Simulation summary

transition-state theory on optB88-vdW//r²SCAN+rVV10 (no better than guessing on published processes) predicts that the initial uptake of triethylaluminium after the inhibitor aniline (100 Pa; a layer with a one-molecule gap in each cell wherever it stays) on clean molybdenum (110) versus OH-terminated amorphous SiO2 (4.1 OH/nm²) (precursor partial pressure 10 Pa) (remark: r2SCAN+rVV10 missed its lab check on sticking probabilities; first steps on ideal surfaces, not a film's selectivity; one patch of a glass that a learned potential made; the limits are for a further step that takes 1 s or no time; the slab has a lower form; this approach missed its lab check on selectivity; uptake on Mo(110) may be too high) has a lower limit of log10 of the uptake-rate ratio Mo(110)/SiO2 at 250 °C of -2.5, a lower limit of log10 of the uptake-rate ratio Mo(110)/SiO2 at 350 °C of -5.2, an orders of magnitude by which uptake on Mo(110) is faster than on SiO2 at 250 °C, upper limit of 0.0 and an orders of magnitude by which uptake on Mo(110) is faster than on SiO2 at 350 °C, upper limit of 0.0.